When TiNi3SiGe (space group No. 187) is calculated with vdW-DF2, the volume is 14 Å³/atom.